Simulation summary

Compound & Space group & Method & Result \\
\hline
Sc2Pt3CuSi4 & P-4m2 & r²SCAN & main component V$_{zz}$ of the EFG tensor at Sc 2.14 ×10²¹ V/m²; (V$_{xx}$ − V$_{yy}$)/V$_{zz}$ at the Sc site 0.10; absolute value of eQV_zz/h at the scandium nucleus 11.4 MHz; Sc NQR frequency ν$_{NQR}$ (highest line) 2.44 MHz; main component V$_{zz}$ of the EFG tensor at Cu 0.76 ×10²¹ V/m²; (V$_{xx}$ − V$_{yy}$)/V$_{zz}$ at the Cu site 0.00 \\
TiPdZn & No. 194 & r²SCAN & interband part of Im ε(ω) at a photon energy of 3 eV 9.7; interband part of Im ε(ω) at a photon energy of 5 eV 8.2 \\
AgCrS$_2$ & No. 160 & r2SCAN shifted to the HSE06 gap & ordinary index n$_o$ at 589 nm (E ⊥ c) 3.27; n (E ∥ c, λ = 589 nm) 3.36 \\
NbRuRhGe & I-4m2 & r²SCAN & ħω_p (intraband, unscreened) 2.96 eV; smallest principal Drude plasma energy ħω_p 2.33 eV; lowest plasmon energy 22.06 eV; solar absorptivity of the opaque material 44 %; daylight transmittance of a 10 nm film 15 %; width of the hyperbolic frequency range 0.00 eV \\
TlAlV$_2$O$_8$ & No. 12 & HSE & calculated band gap 3.5 eV \\
Ba$_2$AgWO$_6$ & No. 12 & r²SCAN & separation of the two highest valence bands in the VBM spin channel 0.13 eV \\
La$_3$CSe$_2$ & No. 70 & r2SCAN+rVV10 & distance between the nearest lanthanum and carbon atoms 2.72 Å; distance between the nearest lanthanum and selenium atoms 2.98 Å \\
Ba$_2$PaSe$_2$S$_2$ & No. 139 & r2SCAN+rVV10 & magnitude of the Pa spin magnetic moment with spin-orbit coupling 0.44 μ_B \\
CaYMg$_2$ & No. 123 & r²SCAN & real permittivity ε′ at 633 nm -3.4; optical dielectric constant (imaginary part, 633 nm) 11 \\
KBr$_2$F & No. 123 & r2SCAN+rVV10 & K 3p electron count per atom (filled states) 6.0; normalized first moment of the occupied K 3p projected density of states about the VBM -12.28 eV; Br 4p electron count per atom (filled states) 4.9; normalized first moment of the occupied Br 4p projected density of states about the VBM -2.32 eV; F 2p electron count per atom (filled states) 5.7; normalized first moment of the occupied F 2p projected density of states about the VBM -2.95 eV \\
Sc$_5$Mg$_2$RuRh$_2$ & No. 127 & r²SCAN & interband part of Im ε(ω) at a photon energy of 3 eV 14; interband part of Im ε(ω) at a photon energy of 5 eV 7.7 \\
Ca$_5$Pt$_2$Ge & No. 140 & r²SCAN & D(E$_F$) with spin-orbit interaction 0.54 per eV per atom \\
CsPbAcSe$_3$ & No. 11 & r2SCAN+rVV10 & Cs 5p electron count per atom (filled states) 6.0; normalized first moment of the occupied Cs 5p projected density of states about the VBM -7.98 eV; Pb 6s electron count per atom (filled states) 1.8; normalized first moment of the occupied Pb 6s projected density of states about the VBM -7.18 eV; Pb 6p electron count per atom (filled states) 1.9; Ac 6d electron count per atom (filled states) 1.8 \\
MgPdZn3 & P21/m & r²SCAN & absolute value of eQV_zz/h at the palladium nucleus 32.9 MHz; Pd NQR frequency ν$_{NQR}$ (highest line) 9.22 MHz \\
Ca$_3$Pd$_2$Ag$_2$ & No. 65 & r²SCAN & heat of formation -0.5 eV per atom \\
CuTaTe₂ & P2₁/m & r²SCAN & interband part of Im ε(ω) at a photon energy of 3 eV 13; interband part of Im ε(ω) at a photon energy of 5 eV 12 \\
MgHg$_3$Te$_4$ & No. 121 & r2SCAN+rVV10 & main component V$_{zz}$ of the EFG tensor at Mg 0.00 ×10²¹ V/m²; main component V$_{zz}$ of the EFG tensor at Te -17.4 ×10²¹ V/m²; (V$_{xx}$ − V$_{yy}$)/V$_{zz}$ at the Te site 0.01 \\
Y12Ru3In2 & I4/mmm & r²SCAN & Y 4d projected DOS at the Fermi level (states/eV per Y atom) 0.77; Ru 4d projected DOS at the Fermi level (states/eV per Ru atom) 0.23; In 5s projected DOS at the Fermi level (states/eV per In atom) 0.016; In 5p projected DOS at the Fermi level (states/eV per In atom) 0.63 \\
AgInSn$_2$ & No. 160 & r²SCAN & avg. Bader vol. (Ag) 22.2 Å³; avg. Bader vol. (In) 26.6 Å³; avg. Bader vol. (Sn) 27.8 Å³ \\
SrHfSb$_2$ & No. 160 & r2SCAN+rVV10 & D(E$_F$) with spin-orbit interaction 0.21 per eV per atom \\
La$_4$Zn$_3$Si$_5$ & No. 187 & r²SCAN & real permittivity ε′ at 633 nm 2.4; optical dielectric constant (imaginary part, 633 nm) 19 \\
Ce$_5$Ir$_4$ & No. 62 & r²SCAN & D(E$_F$) with spin-orbit interaction 1.63 per eV per atom \\
La$_3$O$_3$Se & No. 148 & r²SCAN & volume per atom 22 Å3/atom \\
TcBr$_2$ & No. 12 & r2SCAN+rVV10 shifted to the HSE06 gap & refractive index in the long-wavelength limit 2.35; optical permittivity ε$_{opt}$ 5.53; index of refraction n for 589 nm light 2.51; long-wavelength refractive-index anisotropy 0.251; birefringence value (Δn) at λ = 589 nm 0.329; E$_{onset}$ (direct absorption, α = 1/μm) 2.69 eV \\